DFT results

crystal; system; functional; remark; result
methylated amorphous SiO2 as a model for SiOCH, with 2.8 Si–CH3 nm⁻² and 1.4 OH nm⁻²; "reaction [C2H3O2]* + Ru(C6H6)(chd) → [C2H3O2]Ru(C6H6)* + chd (Ru(C6H6)(chd) = (benzene)(1,3-cyclohexadiene)ruthenium) at a full inhibitor layer of acetic acid (bound by AcOH + OH* → C2H3O2* + H2O; 0.7 per nm²), 1.45 nm² surface unit cell, gas-phase pressure of 10 Pa"; transition-state theory on optB88-vdW//r2SCAN+rVV10; "not checked against measurements; from a constrained structure, not a true saddle; one patch of a glass that a learned potential made; the products lie above the transition state; the separated products may be too high; the slab may have a lower form; with estimated vibrations"; "log10 of the site-normalised net rate (s⁻¹) at 150 °C, parallel reactions not considered -32.3; log10 of the site-normalised net rate (s⁻¹) at 250 °C, parallel reactions not considered -25.8; log10 of the site-normalised net rate (s⁻¹) at 350 °C, parallel reactions not considered -21.4"
bare W(110) slab; "reaction [C2H5O]* + Ru(EtCp)2 → EtCp* + [C2H5O]Ru(EtCp) (Ru(EtCp)2 = bis(ethylcyclopentadienyl)ruthenium) at a full inhibitor layer of ethanol (bound by EtOH → C2H5O* + ½ H2; 6.7 per nm²), 1.48 nm² surface unit cell, gas-phase pressure of 10 Pa"; transition-state theory on r2SCAN+rVV10; "not checked against measurements; an inhibitor lifts off the surface, over an unknown barrier; from a constrained structure, not a true saddle; the final products' energy is unknown; with estimated vibrations"; "log10 of the site-normalised net rate (s⁻¹) at 150 °C, parallel reactions not considered -54.8; log10 of the site-normalised net rate (s⁻¹) at 250 °C, parallel reactions not considered -44.7; log10 of the site-normalised net rate (s⁻¹) at 350 °C, parallel reactions not considered -37.8"
amorphous Si3N4 with 4.3×10¹⁴ cm⁻² NH2 and 4.3×10¹⁴ cm⁻² NH; "reaction [C7H5O2]* + MoO2Cl2 → Cl* + [C7H5O2]MoO2Cl at a full inhibitor layer of benzoic acid (bound by PhCOOH + NH2* → C7H5O2* + NH3; 4.3 per nm²), less one molecule per cell,, 1.16 nm² surface unit cell, gas-phase pressure of 10 Pa"; transition-state theory on optB88-vdW//r2SCAN+rVV10; "not checked against measurements; from a constrained structure, not a true saddle; its edge-sharing tetrahedra may be unusually reactive; one patch of a glass that a learned potential made; the slab has a lower form; the true top may be higher; with estimated vibrations"; "log10 of the site-normalised net rate (s⁻¹) at 250 °C, parallel reactions not considered -8.3; log10 of the site-normalised net rate (s⁻¹) at 400 °C, parallel reactions not considered -6.6; log10 of the site-normalised net rate (s⁻¹) at 550 °C, parallel reactions not considered -5.4"
amorphous HfO2 with 6.7 OH per nm²; "reaction MoO2Cl2 → MoO2Cl* + Cl* at a full inhibitor layer of butylphosphonic acid (bound by BuPO3H2 + OH* → PC4H10O3* + H2O; 3.3 per nm²), less one molecule per cell,, 1.19 nm² cell, gas at 10 Pa"; transition-state theory on optB88-vdW//r2SCAN+rVV10; "not checked against measurements; one patch of a glass that a learned potential made; the product can fall back, so it assumes a further step that takes 1 s; with estimated vibrations"; "log10 of the site-normalised net rate (s⁻¹) at 250 °C, parallel reactions not considered -4.1; log10 of the site-normalised net rate (s⁻¹) at 400 °C, parallel reactions not considered -6.3; log10 of the site-normalised net rate (s⁻¹) at 550 °C, parallel reactions not considered -7.6"
a-Al2O3 with a surface OH coverage of 7.2 per nm²; "reaction O-H* + AlMe3 → O-AlMe2* + CH4 (AlMe3 = trimethylaluminium) at a full inhibitor layer of bis(dimethylamino)dimethylsilane (bound by SiMe2(NMe2)2 + H* → SiC4H12N* + C2H7N; 1.8 per nm²), 1.11 nm² surface unit cell, gas-phase pressure of 10 Pa"; transition-state theory on rev-vdW-DF2//r2SCAN+rVV10; "not checked against measurements; one patch of a glass that a learned potential made; the slab has a lower form; with estimated vibrations"; "log10 of the site-normalised net rate (s⁻¹) at 150 °C, parallel reactions not considered 0.9; log10 of the site-normalised net rate (s⁻¹) at 250 °C, parallel reactions not considered 1.7; log10 of the site-normalised net rate (s⁻¹) at 350 °C, parallel reactions not considered 1.1"
bare Ru(0001) slab; "reaction Hf(MeCp)2Me(OMe) → Hf(MeCp)2(OMe)* + Me* (Hf(MeCp)2Me(OMe) = methoxo(methyl)bis(methylcyclopentadienyl)hafnium) at a full inhibitor layer of 3-hexyne (bound by hexyne → C6H9* + ½ H2; 3.2 per nm²), less one molecule per cell,, 1.57 nm² surface unit cell, gas-phase pressure of 10 Pa"; transition-state theory on rev-vdW-DF2//r2SCAN+rVV10; "not checked against measurements; a product has no bond to the surface, and might desorb; an unconfirmed saddle; the product can fall back, so it assumes a further step that takes 1 s; with estimated vibrations"; "log10 of the site-normalised net rate (s⁻¹) at 150 °C, parallel reactions not considered -19.4; log10 of the site-normalised net rate (s⁻¹) at 250 °C, parallel reactions not considered -19.0; log10 of the site-normalised net rate (s⁻¹) at 350 °C, parallel reactions not considered -18.8"
a-Ta2O5 with a surface OH coverage of 4.7 per nm²; reaction O-H* + Hf(NEtMe)4 → O-Hf(NEtMe)3* + HNEtMe (Hf(NEtMe)4 = tetrakis(ethylmethylamido)hafnium), 1.27 nm² surface unit cell, gas-phase pressure of 10 Pa; transition-state theory on rev-vdW-DF2//r2SCAN+rVV10; "this method missed its lab check on sticking probabilities; an upper limit; crowded by its periodic images; no saddle was found; one patch of a glass that a learned potential made; the slab has a lower form"; "log10 of the site-normalised net rate (s⁻¹) at 150 °C, parallel reactions not considered 4.1; log10 of the site-normalised net rate (s⁻¹) at 250 °C, parallel reactions not considered 4.1; log10 of the site-normalised net rate (s⁻¹) at 350 °C, parallel reactions not considered 4.0; log10 of the site-normalised net rate (s⁻¹) at 450 °C, parallel reactions not considered 4.0"